DFT results

Calculations on ordered Sn0.25Ge0.75Se [Cm, No. 8] with LDA yield an energy relative to the composition-weighted average of GeSe and SnSe in their I4/m forms of 3.480 meV/atom, a polycrystalline shear modulus in the Voigt-Reuss-Hill approximation of 7.90 GPa, a modulus of elasticity (Hill average) of 21.16 GPa, a highest phonon frequency at q = 0 for the cell used in the calculation of 241.4 cm^-1 and a ν_VRH of 0.339.